Calculated properties

compound; symmetry; system; method; remark; result; experimental value
TiTaNb5N7; I4mm; -; DFT (PBE); -; electronic density of states near the Fermi level (within about 0.4 eV) 0.451 states/eV per atom; -
CdZnTe2; P3m1; uniaxial strain ε = -0.8% along [1-100]; DFT (PBEsol); -; "lattice constant a 4.399 Å; lattice constant c 7.335 Å; density 5.815 g/cm³; mean distance to the closest neighbouring atom 2.676 Å; smallest first-neighbour distance of cadmium 2.770 Å; first-shell Cd bond distance (max.) 2.799 Å"; -
In4S3Te3; R3m; -; r²SCAN+rVV10; -; electronic density of states near the Fermi level (within about 0.2 eV) 0.273 states/eV per atom; -
TaWMoP3; Cm; (100) biaxial strain, ε = -3%; DFT-LDA; -; electronic density of states near the Fermi level (within about 0.2 eV) 0.466 states/eV per atom; -
PbSrF2I2; R-3m; -; DFT (PBEsol); -; harmonic average of the effective mass of holes over crystal directions 1.262 mₑ; -
ilmenite AgSbO3; R-3; -; r²SCAN+rVV10; -; m_e* 0.24 mₑ; -
MgZn4O5; I-4m2; (100) biaxial strain, ε = -4.5%; DFT (PBE); -; m_e* 0.19 mₑ; -
Sn2Ge3Si3; Cm; uniaxial strain ε = +2% along [100]; DFT (PBEsol); -; "energy difference ΔE with respect to the unstrained lattice 3.662 meV per atom; uniaxial stress (tension positive) 2.477 GPa"; -
Te; Pm-3m; initial space group: Pmma; PET-OMat-S (machine-learned potential); doubtful: it includes the strain energy of another functional's geometry; E − E(Pm-3m) 0.34 meV per atom; -
Ba3IrMn2O9; R3m; (0001) biaxial strain, ε = -4.5%; DFT (PBEsol); -; V/N 12.2 Å^3/atom; -
Rb4ZrSe4; P-43m; +1% biaxial strain in the (110) plane; DFT (PBE); -; m_e* 0.45 mₑ; -
LaLuO3; P3m1; -; DFT (PBEsol); -; static dielectric constant 21.2; LaLuO3 (perovskite, Pnma): static permittivity 22 (single crystal)
CuInSe2; P-4m2; (001) biaxial strain, ε = -1%; PET-OMat-S (machine-learned potential); -; lowest optical-branch frequency at the BZ center (negative for an imaginary mode) 48.84 cm^-1; -
NbWSe4; P-6m2; (0001) biaxial strain, ε = +3.6%; DFT-LDA; -; electronic density of states near the Fermi level (within about 0.2 eV) 0.493 states/eV per atom; -
HfSnO4; R-3m; P = 15 GPa; HSE06@PBE; -; computed smallest direct gap 4.751 eV; -
ZnTe; P6_422; (0001) biaxial strain, ε = +0.75%; DFT (r2SCAN); -; lowest optical-branch frequency at the BZ center (negative for an imaginary mode) 52.72 cm^-1; -
YSc2N3; P-3m1; -; DFT (r2SCAN); without LO-TO splitting; highest Γ-point phonon frequency 635 cm^-1; -
InCuO; Pma2; P = 6 GPa; SevenNet-0 (machine-learned potential); -; V/N 14.8 Å^3/atom; -
InGaPAs; Cm; +1.5% uniaxial strain along [010]; DFT (PBEsol); -; "first-shell P bond distance (max.) 2.556 Å; average Poisson strain -0.382 %"; -
Hf2CoNiSi2; R3m; -0.5% uniaxial strain along [0001]; revTPSS; -; "electronic density of states near the Fermi level (within about 0.2 eV) 1.060 states/eV per atom; spin polarization near E_F -32.66 %; highest spin moment of any atom 0.460 μ_B"; -
MoSeTe; P-3m1; (0001) biaxial strain, ε = +2.4%; GLLB-SC; -; computed smallest direct gap 1.180 eV; -
NaTaSeS; P-6m2; -; DFT-LDA; -; "G_H 53.08 GPa; Hill-averaged Young's modulus 131.4 GPa; C11 175.0 GPa; C12 48.17 GPa; C13 43.87 GPa"; -
TiCo6Sn3Si3; P3m1; -; PET-OMat-S (machine-learned potential); -; "C44 61.38 GPa; Voigt-Reuss-Hill Poisson ratio ν_VRH 0.297; polycrystalline P-wave velocity 5.794 km/s; speed of sound (shear waves, polycrystal) 3.116 km/s; Debye temperature (elastic) 430.4 K"; -
ZrMoCN; P-3m1; under biaxial strain of +3% in the (0001) plane, other dimensions fixed; DFT (PBEsol); -; "mean distance to the closest neighbouring atom 2.261 Å; smallest first-neighbour distance of zirconium 2.346 Å; first-shell Zr bond distance (max.) 2.390 Å"; -